Sr16Ti7IrO31F (#99) was studied in r2SCANh, where its formation energy equals -3.25 eV/atom.